Calculated properties

Formula	System	Method	Remark	Initial-state In 1s core-level binding energy shift relative to the In average in the defect-free film [eV]	Initial-state In 1s core-level binding energy shift relative to the same atom in the defect-free structure [eV]
a-InGaZnO4 (cooling rate 3 K/ps)	In atom (bonded to 5 O and 1 H; to 6 O without the defect; 1.99 Å from the defect) at an O vacancy holding two H (charge +2; as one H on metal and a hydroxyl; the missing O was bonded to 3 In and 1 Zn; nearest metals In at 2.1 Å, In at 2.1 Å, In at 2.6 Å, Zn at 2.7 Å and Ga at 3.2 Å)	r2SCAN meta-GGA	not checked against measurements; a learned potential made the glass; without the cell's charged background, about 0.2 eV higher per unit of positive charge; with the core hole its sign may differ	-0.02	0.47